First-principles data

Compound & Space group & Method & Result \\
\hline
AlGa₂S₄ & P3̄m1 & G₀W₀@r2SCAN & calculated Eg (G0W0) 2.97 eV \\
ZnAgNb & Cmme & r²SCAN & theoretical density 8.93 g/cm^3; formation energy ΔEcp relative to the most competing phases 101 meV/atom; cohesive energy Ec 3.60 eV/atom; DOS at EF 0.66 per eV per atom \\
Bi₄Gd₂O₉ & Ibam & HSE & calculated smallest direct band-gap energy Eg,dir 2.97 eV \\
Zr₂RbOTe₂ & P4/mmm & GGA-PBEsol & compression modulus 47 GPa \\